First-principles data

Within r2SCAN+rVV10, CuInP2Se6 monolayer, CuInP2S6 structure type (biaxially strained by +2%, polar distortion removed, polar-phase cell retained) (remark: not checked against measurements) is found to have a total energy referenced to the polar configuration of 173.28 meV per 10-atom cell.